When the (100) surface of VCoGe (Pnma, #62) (11.9 Å thick) is calculated with r²SCAN+rVV10, the theoretical electronic band gap is 0.0 eV.

When Cd3ZnTe4 (Pmc2_1, #26) is calculated with r²SCAN+rVV10, the theoretical electronic band gap is 1.3 eV.

We ran GGA-PBEsol on the (001) surface of CsYbI3 (Pnma, #62) (16.6 Å thick) (remark: doubtful) and found that its ionization potential (IP) is 3.6 eV.

We ran HSE06+D3(BJ) on Mn on the In site (site 2 of 2) in In2Te5 (diindium pentatelluride) (P1, #1) (1 out of 8) and found that its theoretical largest Eg near the Fermi energy is 0.725 eV, its theoretical energy separation between the highest filled and lowest empty states is 0.121 eV, its net magnetic moment of the simulation cell (spin only) is 4 μB and its maximum spin magnetic moment on a single atom is 4.496 μB.

We ran SG4 on the (110) surface of Y3PdZn2 (P4/mmm, #123) (9.9 Å thick) and found that its workfunction is 3.2 eV.

When As on the Te site in a sheet of Ga2S2Te (1 out of 12) is calculated with GGA-PBEsol, the energy of substitution is 0.4 eV.

When the (010) surface of ZrPd2Si2 (Cmc2_1, #36) (5.6 Å thick) is calculated with HSE12s (remark: doubtful: it includes the strain energy of another functional's geometry), the surface formation energy is 1.9 J m-2.

We ran LDA on MgSc7Rh2Ag6 (I4mm) and found that its volume per atom is 18 A^3/atom.